Within r2SCAN meta-GGA, the complex formed by a Sc-for-Hf substitution and interstitial Cu (Sc_{Hf}–Cu_{i}) in monoclinic HfO2 (N↑ − N↓ equivalent to 0 μB at q = +2 and 1 μB at q = +1) (remark: the host also self-traps holes; such energies were too low in their lab check) is found to have an E_abs for hole photoemission to the valence band from q = +2 (vertical) of 1.54 eV.

Within HSE06 hybrid DFT, the complex formed by a C-for-Si substitution and interstitial F (C_{Si}–F_{i}) in α-quartz SiO2 (N↑ − N↓ equivalent to 1 μB at q = -2 and 0 μB at q = -3) (remark: it has rearranged away from the named sites; the pair isn't bound at some charges; an unsure charge correction; such energies were too low in their lab check) is found to have a vertical optical transition energy for electron ionization at q = -3 of 4.05 eV and a vertical transition energy for radiative hole capture, initial charge state -3 of 3.78 eV.

The complex formed by a Sn-for-In substitution and an In vacancy (SnIn–VIn) in bixbyite In2O3 (Ia-3) (at In sites with 6 O neighbors (average 2.18 Å) and 6 O neighbors (average 2.19 Å), spin moment 2 μB in the +2 charge state and 1 μB in the +1 charge state) was studied in HSE06 hybrid DFT (remark: the host also self-traps holes; such energies were too low in their lab check), where its E_abs for hole photoemission to the valence band from q = +2 (vertical) equals 1.68 eV.

N on B's site in h-BN (P63/mmc) (net spin 0 μB at charge 0 and 1 μB at charge -1) was studied in HSE06 hybrid DFT (remark: a lower electronic state was found; the same atoms are lower as another defect; such energies were too low in their lab check), where its vertical optical transition energy for electron ionization at q = -1 equals 2.68 eV and its vertical transition energy for radiative hole capture, initial charge state -1 equals 2.87 eV.

Within r2SCAN meta-GGA, a N-for-O substitution (NO) in A-type La2O3 (N↑ − N↓ equivalent to 2 μB at q = +3 and 1 μB at q = +2) (remark: one charge is never the lowest (negative U); the host also self-traps holes; such energies were too low in their lab check) is found to have an E_abs for hole photoemission to the valence band from q = +3 (vertical) of 2.06 eV.

O on N's site next to interstitial H in wurtzite GaN (P63mc) (net spin 0 μB at charge +2 and 1 μB at charge +1, in a metastable form at charge +2) was studied in HSE06 hybrid DFT (remark: one charge is never the lowest (negative U); the pair isn't bound at some charges; such energies were too low in their lab check), where its vertical optical transition energy for electron ionization at q = +1 equals 1.44 eV and its vertical transition energy for radiative hole capture, initial charge state +1 equals 1.78 eV.

Within HSE06 hybrid DFT, a native O interstitial (O_{i}) in ordered Hf0.5Zr0.5O2 (Pc) (N↑ − N↓ equivalent to 0 μB at q = 0 and 1 μB at q = -1) (remark: a lower electronic state was found; one charge is never the lowest (negative U); such energies were too low in their lab check) is found to have a vertical optical transition energy for electron ionization at q = -1 of 5.59 eV.

Within HSE06 hybrid DFT, an O-for-N substitution (ON) in AlN (N↑ − N↓ equivalent to 1 μB at q = 0 and 0 μB at q = -1) (remark: one charge is never the lowest (negative U); such energies were too low in their lab check) is found to have a vertical optical transition energy for electron ionization at q = -1 of 2.15 eV and a vertical transition energy for radiative hole capture, initial charge state -1 of 3.45 eV.

An As-for-Al substitution (AsAl) in sapphire (Al2O3) (total magnetic moment 1 μB for q = -3 and 0 μB for q = -4, metastable configuration at q = -3) was studied in HSE06 hybrid DFT (remark: one charge is never the lowest (negative U); an unsure charge correction; such energies were too low in their lab check), where its vertical optical transition energy for electron ionization at q = -4 equals 3.05 eV and its vertical transition energy for radiative hole capture, initial charge state -4 equals 5.06 eV.

Within HSE06 hybrid DFT, the complex formed by an Al-for-Si substitution and a C vacancy (AlSi–VC) in 4H-SiC (P63mc) (at the hexagonal Si site and the quasi-cubic C site, total magnetic moment 0 μB (charge -1) and 1 μB (charge -2), metastable state of charge -1) (remark: the spin is unsure; a lower electronic state was found; such energies were too low in their lab check) is found to have a vertical optical transition energy for electron ionization at q = -2 of 0.66 eV and a vertical transition energy for radiative hole capture, initial charge state -2 of 2.48 eV.

Within HSE06 hybrid DFT, the complex formed by a S-for-O substitution and a Ga vacancy (SO–VGa) in beta-Ga2O3 (C2/m) (Ga site: 4-fold O coordination, mean distance 1.84 Å, O site: 3-fold Ga coordination, mean distance 1.87 Å, net moment 1 μB (q = +2) and 0 μB (q = +1), metastable geometry for q = +1) (remark: it has rearranged away from the named sites; one charge is never the lowest (negative U); the same atoms are lower as another defect; such energies were too low in their lab check) is found to have a vertical optical transition energy for electron ionization at q = +1 of 2.79 eV.

Tc on Ti's site in rutile TiO2 (P42/mnm) (net spin 3 μB at charge 0 and 2 μB at charge -1) was studied in HSE06 hybrid DFT (remark: depends on the cell's size; such energies were too low in their lab check), where its vertical optical transition energy for electron ionization at q = -1 equals 1.38 eV.

Within DD-r2SCAN, an Ir-for-Zn substitution (IrZn) in ZnO (N↑ − N↓ equivalent to 2 μB at q = +1 and 3 μB at q = 0) (remark: a lower electronic state was found; such values missed their lab check) is found to have a vertical optical transition energy for electron ionization at q = 0 of 2.31 eV and a vertical transition energy for radiative hole capture, initial charge state 0 of 1.04 eV.

Within HSE06 hybrid DFT, the complex formed by a substitutional C impurity and a substitutional Sb impurity (CSi–SbSi) in Si (N↑ − N↓ equivalent to 1 μB at q = 0 and 0 μB at q = -1) (remark: such energies were too low in their lab check) is found to have a vertical optical transition energy for electron ionization at q = -1 of 0.23 eV and a vertical transition energy for radiative hole capture, initial charge state -1 of 0.91 eV.

P on Si's site next to interstitial O in beta-Si3N4 (P63/m) (net spin 1 μB at charge -2 and 0 μB at charge -3, in a metastable form at charge -3) was studied in DD-r2SCAN (remark: one charge is never the lowest (negative U); such values missed their lab check), where its vertical optical transition energy for electron ionization at q = -3 equals 3.55 eV and its vertical transition energy for radiative hole capture, initial charge state -3 equals 3.41 eV.

Within HSE06 hybrid DFT, a Pd-for-Sn substitution (PdSn) in rutile SnO2 (P42/mnm) (N↑ − N↓ equivalent to 0 μB at q = 0 and 1 μB at q = -1) (remark: such energies were too low in their lab check) is found to have a vertical optical transition energy for electron ionization at q = -1 of 1.13 eV and a vertical transition energy for radiative hole capture, initial charge state -1 of 1.73 eV.